- tetragonal CsAuC$_{2}$ (space group No. 123), (110) slab, film 13.4 angstroms in thickness: HSEsol (remark: doubtful: it includes the strain energy of another functional's geometry) surface energy 0.13 J m⁻²
- orthorhombic Ti$_{3}$Ga$_{5}$ (space group No. 47): PBEsol electronic DOS in a window of about ±0.4 eV centered on the Fermi energy 0.525 states/eV per atom